{"formula": "an isolated pair of neutral Sr and Tc atoms", "case": "lowest electronic state found, relative to the separate atoms", "xc": "scalar-relativistic ωB97M-V", "remark": "not checked against measurements", "potential energy of interaction with the atoms 1.3 Å apart [eV]": 48.89, "potential energy of interaction with the atoms 1.4 Å apart [eV]": 30.66, "potential energy of interaction with the atoms 1.5 Å apart [eV]": 18.95, "potential energy of interaction with the atoms 1.6 Å apart [eV]": 11.48, "potential energy of interaction with the atoms 1.8 Å apart [eV]": 4.074, "potential energy of interaction with the atoms 2 Å apart [eV]": 1.356}